Crystal, Space group, System, Method, Remark, Step dipole per period along the edge (positive values lower the work function) [D]
platinum, "Fm-3m, No. 225", "A-type step on the (111) surface, obtained from the unreconstructed stepped (223) surface with single-layer steps and 11.2 Å terraces", LDA on rescaled PBEsol geometries, such dipoles came out smaller than the few measured ones, 0.072
tungsten disilicide, -, "[3-31] step on the (110) surface, C11b type, unreconstructed, single-layer step, derived from a (5 4 -3) vicinal slab, terrace width 10.2 Å", DFT (PBEsol), "rough, as it depends on the slab's thickness; such dipoles came out smaller than the few measured ones", 0.021